Computed values

MS-PBEl gives tetragonal RuIr2CuAl4 (P4mm) a D(E) averaged from about 0.2 eV below to about 0.2 eV above EF of 0.231 states/eV per atom. DFT (r2SCAN) gives LuScS2F2 (Imma) a max. Γ phonon freq. (computed cell) of 417.7 cm-1 and a mixing energy relative to ScSF and LuSF in the P4/nmm structure of 12.28 meV/atom. DFT (r2SCAN) gives orthorhombic LaCoPt2Al2 (Cccm) a formation enthalpy of -0.89 eV/atom. r²SCAN+rVV10 predicts that Hf5Al2 (C2/m) (at 6 GPa) has a D(E) averaged from about 0.2 eV below to about 0.2 eV above EF of 0.834 states/eV per atom. r²SCAN+D3(BJ) predicts that monoclinic Hf2TiSe4Te2 (C2/m) has a lowest q = 0 optical phonon frequency ν_opt (minus sign if imaginary) of 49.73 cm-1. DFT (r2SCAN) predicts that monoclinic Au8MnCu3 (C2/m) has a formation enthalpy of -0.10 eV/atom. MACE-MPA-0 (machine-learned potential) predicts that Ti3Au (P4/mmm) (on the lattice of Ti3Cu) has a lowest q = 0 optical phonon frequency ν_opt (minus sign if imaginary) of 112.2 cm-1. PET-OMat-S (machine-learned potential) gives monoclinic ordered In0.25Ga0.75As0.75Sb0.25 (Pm) a formation enthalpy of -0.23 eV/atom. HSE03 gives tetragonal MnFe2Co3 (P4/mmm) a lowest q = 0 optical phonon frequency ν_opt (minus sign if imaginary) of 151.4 cm-1. WC gives AlPO2S2 (P1) a calculated VBM–CBM gap of 3.07 eV. DFT-PBEsol gives B2 ScRu (Pm-3m) a B0 of 156 GPa. hybrid DFT (HSE06) gives SrAg4P2 (R-3m) a second-order elastic constant C33 of 99.40 GPa, a second-order elastic constant C44 of 24.18 GPa, an isotropic Poisson ratio (VRH) of 0.327, a longitudinal sound speed in the polycrystalline material of 3.898 km s⁻¹, a transverse acoustic velocity vT in polycrystalline form of 1.978 km s⁻¹ and a Debye temperature (elastic) of 243.2 K.